Within r2SCAN on HSE06 geometries, a substitutional cadmium dopant (Cd_C) in diamond (carbon) (charge 0, spin 1, about C3v symmetry, nucleus: Cd with 12 C at 1.89 to 2.57 Å, part of the defect, 1.92 Å from the atom with the most spin) is found to have a net unpaired spin inside the atomic Voronoi polyhedron of 0.213 electrons. The vanadium interstitial complexed with a substitutional gold dopant in diamond cubic elemental silicon (charge +1, spin 1/2, about C2v symmetry, nucleus: Si with 3 Si at 2.35 to 2.39 Å, 1 V at 2.43 Å and 1 Au at 2.46 Å, 2.43 Å from the atom with the most spin, mean of 2 alike) was studied in DFT-HSE06 (remark: the ground state is unsure; may be spin-contaminated), where its net unpaired spin inside the atomic Voronoi polyhedron equals -0.146 electrons, its site-projected net spin of s character (PAW sphere) equals -0.011 electrons, its local p-channel spin population (PAW-sphere projection) equals -0.069 electrons and its d-projected spin magnetization within the atom's PAW sphere equals 0.005 electrons. Substitutional tantalum on the hafnium site complexed with substitutional magnesium on the hafnium site (Ta_Hf–Mg_Hf) in o-hafnium dioxide (space group Pca2_1) (charge -2, spin 1/2, about C1 symmetry, nucleus: Hf with 7 O at 2.04 to 2.23 Å, 3.45 Å from the atom with the most spin) was studied in DFT-HSE06 (remark: the electron may be partly the host's own), where its net unpaired spin inside the atomic Voronoi polyhedron equals 0.006 electrons, its site-projected net spin of s character (PAW sphere) equals 0.001 electrons and its d-projected spin magnetization within the atom's PAW sphere equals 0.005 electrons. The hydrogen interstitial complexed with substitutional tin on the gallium site (H_i–Sn_Ga) in zinc-blende gallium(III) arsenide (charge +1, spin 1/2, about C3v symmetry, nucleus: Ga with 4 As at 2.45 to 2.47 Å, 6.91 Å from the atom with the most spin, mean of 3 alike) was studied in DD-PBE0 on HSE06 geometries (remark: this charge is never the stable one), where its net unpaired spin inside the atomic Voronoi polyhedron equals 0.002 electrons. Substitutional magnesium on the silicon site complexed with substitutional arsenic on the silicon site (Mg_Si–As_Si) in 4H-carborundum (space group P6_3mc) (4H polytype, charge +1, spin 1, on the hexagonal site of Si and the quasi-cubic site of Si, about Cs symmetry, nucleus: C with 3 Si at 1.84 to 1.85 Å and 1 Mg at 2.11 Å, 3.49 Å from the atom with the most spin, mean of 2 alike) was studied in r2SCAN on HSE06 geometries, where its net unpaired spin inside the atomic Voronoi polyhedron equals 0.342 electrons. A substitutional cobalt dopant (Co_Ge) in diamond-cubic germanium (space group Fd-3m) (at the measured lattice, charge -2, spin 3/2, about Td symmetry, nucleus: Ge with 1 Co at 2.35 Å and 3 Ge at 2.45 Å, 2.35 Å from the atom with the most spin, mean of 4 alike) was studied in DD-PBE0 on HSE06 geometries, where its net unpaired spin inside the atomic Voronoi polyhedron equals 0.054 electrons. Substitutional lanthanum on the zirconium site complexed with substitutional lanthanum on the zirconium site (La_Zr–La_Zr) in m-zirconium oxide (charge -1, spin 1/2, about C1 symmetry, nucleus: La with 7 O at 2.25 to 2.44 Å, part of the defect, 4.38 Å from the atom with the most spin) was studied in r2SCAN on HSE06 geometries (remark: this charge is never the stable one), where its net unpaired spin inside the atomic Voronoi polyhedron equals 0.002 electrons. Within PBEsol on HSE06 geometries, a phosphorus-on-gallium antisite defect (P_Ga) in zinc-blende gallium(III) phosphide (space group F-43m) (charge +1, spin 1/2, about C3v symmetry, nucleus: P with 3 Ga at 2.34 to 2.35 Å and 1 P at 2.57 Å, with the most spin) is found to have a net unpaired spin inside the atomic Voronoi polyhedron of 0.316 electrons. Within DD-PBE0 on HSE06 geometries, substitutional yttrium on the silicon site (Y_Si) in zinc-blende SiGe (an ordered alloy, charge 0, spin 1/2, about Cs symmetry, nucleus: Si with 4 Ge at 2.38 to 2.41 Å, 5.28 Å from the atom with the most spin, mean of 2 alike) (remark: sensitive to the k-mesh) is found to have a net unpaired spin inside the atomic Voronoi polyhedron of 0.007 electrons. Within r2SCAN on HSE06 geometries, the oxygen vacancy complexed with substitutional yttrium on the lanthanum site (V_O–Y_La) in hexagonal lanthanum(III) oxide (charge -1, spin 1/2, on the O site with 6 La at a mean 2.73 Å, about C1 symmetry, nucleus: La with 7 O at 2.31 to 2.77 Å, 3.96 Å from the atom with the most spin) (remark: this charge is never the stable one; the defect's images may have set the spin's place) is found to have a net unpaired spin inside the atomic Voronoi polyhedron of 0.007 electrons.